Simulation summary

[r²SCAN+rVV10] β-Si3N4(0001) with 6.0 OH and 6.0 NH per nm², HfCl4 adsorbed on a full inhibitor layer of bis(dimethylamino)dimethylsilane (bound by SiMe2(NMe2)2 + H* → SiC4H12N* + C2H7N; 2.0 per nm²), 1.50 nm² cell (remark: the slab has a lower form): shortest distance from the molecule's Hf to an inhibitor's N = 2.48 Å, height of the precursor's Hf above the undisturbed layer's top heavy atom = 2.1 Å, net Bader charge of the adsorbed molecule = -0.08 e
[r²SCAN+rVV10] bare Ru(0001) surface, HfCl4 adsorbed on a full inhibitor layer of bis(dimethylamino)dimethylsilane (bound by SiMe2(NMe2)2 → SiC6H17N2* + ½ H2; 1.9 per nm²), simulation cell cross-section 1.57 nm²: shortest distance from the molecule's Hf to an inhibitor's N = 2.40 Å, height of the precursor's Hf above the undisturbed layer's top heavy atom = 0.0 Å, net Bader charge of the adsorbed molecule = -0.14 e